First-principles data

vdW-DF2 predicts that TiCu2Al in Fm-3m (-3% uniaxial strain along [110]) has a lowest optical phonon at the zone centre (negative if imaginary) of 131.6 cm⁻¹.